DFT results

[DFT (LDA)] Ga₃Al₂P₂Sb₃(11-20) slab in R3m, no. 160, thickness t = 6.2 Å: calculated band gap = 0.26 eV
[PET-OMat-S+D3(BJ) (machine-learned potential)] In₂Ga₄Te₃SSe₂ in Cm, no. 8: shear modulus (Hill average) = 12.78 GPa, Young's modulus (Hill average) = 32.33 GPa, highest zone-centre vibration of the computed cell = 292.8 cm⁻¹, energy of mixing from InGa2Te2Se and InGa2S2Se in the Cm structure = 13.96 meV/atom, Poisson's ratio (Hill average) = 0.265
[DFT-PBEsol] MnRh₅In₄ in P4/mmm, no. 123: density of states within about 0.2 eV of the Fermi level = 0.431 states/eV per atom, spin polarisation near the Fermi level = 15.33 %, shear modulus (Hill average) = 63.97 GPa, Young's modulus (Hill average) = 171.4 GPa, elastic constant C11 = 227.8 GPa, elastic constant C12 = 144.0 GPa
[DFT-PBEsol] Hf₃Ir₂CuAl₃(10-10) slab in P-62m, no. 189, thickness t = 12.4 Å (remark: doubtful): density of states within about 0.2 eV of the Fermi level = 0.561 states/eV per atom